Crystal	Space group	experiment	Method	Result
Bi5Se8	F-43m	-	r2SCAN, with independent particles	imaginary refractive index k of the film at 193 nm 1.77; film n at 193 nm 0.88
InGeSe	R-3m	-	Boltzmann equation in r2SCAN+rVV10	r2SCAN BTE coherent share of κ_lat at 300 K 0.00 %; κL,max/κL,min at 300 K (r2SCAN, BTE) 8.52; 300 K lattice thermal conductivity (LTC) in the lowest-κ direction from r2SCAN Boltzmann transport calculations 1.90 W m⁻¹ K⁻¹; average phonon linewidth-to-frequency ratio at 300 K from the Boltzmann transport equation with r2SCAN 0.60 %; direction-averaged lattice thermal conductivity κL at 300 K from dispersion-corrected r2SCAN 11.41 W m⁻¹ K⁻¹
AlSi3C3N	#6	-	r2SCAN	density 3.23 g/cm³; formation energy with respect to competing phases 59 meV per atom; cohesive energy 6.23 eV/atom
Rb2SiAs2	#72	-	r2SCAN+rVV10	magnetization M 0.00 μ_B/atom
Sr3Ga4	Immm	-	r2SCAN	Ep,mid/Ep,max of the three principal plasma energies 0.84; solar absorptance of a flat surface 53 %; daylight transmittance at a film thickness of 200 nm 0.00 %; −ε1/ε2 at 555 nm 0.07; reflectance R at λ = 555 nm 47 %; polarised reflectance contrast ΔR at 555 nm 19 points
La3ErO6	#148	-	r2SCAN	atomic volume 17.3 Å³ per atom
Tm3Ni2Hg2	#65	-	Meep, on r2SCAN+rVV10	ER of the wire-grid polarizer (WGP) at 365 nm 25.3 dB; wire-grid transmittance T at λ = 365 nm 66 %
Mg2SeS	#115	-	r2SCAN	density 2.71 g/cm³; formation energy with respect to competing phases 26 meV per atom; cohesive energy 3.77 eV/atom
ScHf2Ga3(114)	#44	-	r2SCAN	surface energy σ 1.60 J/m^2
langasite-type Ba3Ga3NbSi2O14	-	-	HSE06	heat of formation -2.74 eV/atom
Ge3N4	P31c	density = 5.25 g/cm³ (α)	r2SCAN	density 5.24 g/cm³; formation energy with respect to competing phases -155 meV per atom; cohesive energy 4.56 eV/atom
La2Pd15Ag2	R-3m	-	r2SCAN	magnetization M 0.00 μ_B/atom